At the HSE06 level, ScMnPb in P4/nmm (in the ScMnGe lattice) shows a density of states within about 0.2 eV of the Fermi energy of 0.352 states/eV per atom, a degree of spin polarisation around E$_{F}$ of -64.80 % and a maximum local spin moment of 3.854 μ_B.